DFT results

Calculations on a Ge dangling bond (backed by two Si and one Ge) near the interface of SiO2 on relaxed Si0.75Ge0.25(001) (0.9 Å into the Si0.75Ge0.25 from interface 1, total charge 0, reaction: Ge• + NH3 → Ge-NH2 + H) with r²SCAN+rVV10 (remark: one path at one site in one model; the bonds that change differ from those named; the released atom ends up bonded, not free; not checked against measurements) yield a transition-state energy relative to the isolated neutral dangling bond and gas-phase NH₃ of 0.72 eV and a ΔEFS vs. DB⁰ + NH₃(g) of 0.68 eV.